Simulation summary

Compound & System & Functional & Remark & Result \\
\hline
gaseous HfF2(OH) & name: difluoro(hydroxo)hafnium & binary-encounter-Bethe (BEB) theory on G0W0 levels//ωB97X-D3(BJ) & not checked against measurements & maximum total electron-impact ionization cross section 8.76 Å²; electron energy at the ionization cross section maximum 94 eV \\
gaseous V(O)Me3 & name: trimethyloxovanadium & binary-encounter-Bethe (BEB) theory on G0W0 levels//ωB97X-D3(BJ) & not checked against measurements & maximum total electron-impact ionization cross section 15.3 Å²; electron energy at the ionization cross section maximum 77 eV \\
gaseous Ge(OMe) & name: methoxogermanium & binary-encounter-Bethe (BEB) theory on Hartree-Fock orbitals with an ωB97M-V threshold & this method missed its lab check & maximum total electron-impact ionization cross section 8.08 Å² \\
gaseous Ni(dmae)2 & name: bis(2-dimethylaminoethoxo)nickel & binary-encounter-Bethe (BEB) theory on Hartree-Fock orbitals with an ωB97M-V threshold & not checked against measurements & maximum total electron-impact ionization cross section 29.6 Å²; electron energy at the ionization cross section maximum 90 eV \\
gaseous Rh(iPr-amd) & name: (N,N'-diisopropylacetamidinato)rhodium & binary-encounter-Bethe (BEB) theory on G0W0 levels//ωB97X-D3(BJ) & not checked against measurements; a ground state's spin is unsure; spin-contaminated & maximum total electron-impact ionization cross section 37.8 Å²; electron energy at the ionization cross section maximum 71 eV \\
gaseous SrMe2 & name: dimethylstrontium & binary-encounter-Bethe (BEB) theory on G0W0 levels//ωB97X-D3(BJ) & this method missed its lab check & maximum total electron-impact ionization cross section 13.4 Å² \\
gaseous C2F3I & name: trifluoroiodoethylene & binary-encounter-Bethe (BEB) theory on G0W0 levels//ωB97X-D3(BJ) & this method missed its lab check & maximum total electron-impact ionization cross section 11.3 Å² \\
gaseous Te(NH2)(NEt2) & name: amido(diethylamido)tellurium & binary-encounter-Bethe (BEB) theory on G0W0 levels//ωB97X-D3(BJ) & this method missed its lab check & maximum total electron-impact ionization cross section 22.8 Å² \\